DFT results

[PBEsol ΔSCF on r2SCAN+rVV10 geometries] hydroxylated monoclinic HfO2(-111), with 2.3 terminal OH and 2.3 bridging OH per nm², surface Hf atom (bonded to 6 O, and to O of the adsorbate; 1.8 Å below the adsorbate-free surface's top heavy atom) beside the adsorbed product of the step O-SiH2(NHtBu)* + H2O → O-SiH2(OH)* + tBuNH2 (earlier: SiH2(NHtBu)2 binds at O-H and loses NHtBu as tBuNH2), coverage 0.76 per nm² (remark: its lab check passed, but had no case like this; the product may have lower forms; less sure for a transition metal in a compound): binding energy offset of the hafnium 4f7/2 photoemission peak from the substrate's own peak = 0.15 eV